Sc$_{5}$AsS$_{4}$ [Immm, no. 71] by r2SCAN → electrical resistivity of a square nanowire 8 nm wide at 300 K (r2SCAN, with any SOC correction) 42.0 uOhm cm, r2SCAN Drude scattering time τ of electrons at 300 K, including any SOC correction 5.0 fs, Ziman resistivity ρ$_{e}$-ph at T = 77 K (r²SCAN plus SOC correction, if any) 5.09 uOhm cm, ħω_p (r2SCAN, incl. any SOC correction) 5.43 eV, relative temperature coefficient of the electron-phonon resistivity, d(ln ρ)/dT, at 300 K 0.364 % per K, resistivity anisotropy ρ$_{max}$/ρ$_{min}$ (r2SCAN, with any spin-orbit correction) 1.08
Th$_{3}$Si$_{2}$S [Immm, no. 71], (105) face by r2SCAN → WF 3.08 eV
Ba$_{5}$YO$_{6}$ [C2/m, no. 12] by r2SCAN+rVV10 → ρ$_{calc}$ 6.24 g/cm^3, decomposition energy ΔE$_{d}$ (compound minus competing phases) 20 meV atom⁻¹, E$_{coh}$ per atom 5.63 eV per atom, N(E$_{F}$) 0.16 per eV per atom
chalcopyrite BeSnP$_{2}$ by r2SCAN+rVV10 → ρ$_{calc}$ 3.99 g/cm^3, decomposition energy ΔE$_{d}$ (compound minus competing phases) 0 meV atom⁻¹, E$_{coh}$ per atom 3.91 eV per atom